compound, symmetry, case, method, remark, result, observed
rhombohedral Cd2Pb2S3Se, "R-3m, rhombohedral", strained +1.2% in shear between [1-100] and [0001], DFT-HSE06, -, wavenumber of the lowest-lying optical phonon at the Brillouin zone centre (negative if imaginary) 43.52 cm⁻¹, -
stannite ZnCu2GeTe4, -, -, DFT-PBEsol, -, atomic volume 27 A^3/atom, -
tetragonal BiAgFr2Br5Cl, "I4mm, tetragonal", -, DFT-PBEsol, -, "mean clamped-ion dielectric constant 5.379; n_avg (long-wavelength limit, mean over directions) 2.319", -
Ti2AlC, R-3m, "-1.5% biaxial strain in the (11-20) plane, other dimensions held", PET-OMat-S (machine-learned potential), without LO-TO splitting, highest-frequency Γ mode without LO–TO splitting 673 cm⁻¹, -
triclinic Be2Cs2Br3Cl3, "P1, triclinic", -, r2SCAN+D4, doubtful, hole effective mass (harmonic mean over directions) 4.622 m0, -
B2 CoTi, "Pm-3m, cubic", -, r2SCAN+SOC, -, average DOS within approximately ±0.2 eV of the Fermi level 0.605 states/eV per atom; maximum local spin moment 1.363 Bohr magnetons; maximum absolute site-resolved orbital moment m_orb 0.039 Bohr magnetons, -
trigonal Al2Mg2S3Te2, "P-3m1, trigonal", at a pressure of 4.5 GPa, HSE06+D3, -, wavenumber of the lowest-lying optical phonon at the Brillouin zone centre (negative if imaginary) 40.22 cm⁻¹, -
cubic PbIrNb, "F-43m, cubic", -, DFT-PBEsol, doubtful, "mean clamped-ion dielectric constant 24.01; n_avg (long-wavelength limit, mean over directions) 4.900", -
Hg8Se5Te3, P3m1, -, DFT-r2SCAN, -, wavenumber of the lowest-lying optical phonon at the Brillouin zone centre (negative if imaginary) 11.64 cm⁻¹, -
rhombohedral W2GaCuO6, "R3, rhombohedral", "under biaxial strain of +1.6% in the (0001) plane, other dimensions fixed", AM05, -, average DOS within approximately ±0.2 eV of the Fermi level 0.533 states/eV per atom, -
cubic zinc dioxide, "Pa-3, cubic", -, r2SCAN+rVV10, -, formation energy per atom -0.9 eV atom⁻¹, formation enthalpy = -300 kJ/mol
orthorhombic AlGaZn2Sc, "Imm2, orthorhombic", with the lattice vectors of LaZn2GaAl, DFT-r2SCAN, without LO-TO splitting, highest-frequency Γ mode without LO–TO splitting 243 cm⁻¹, -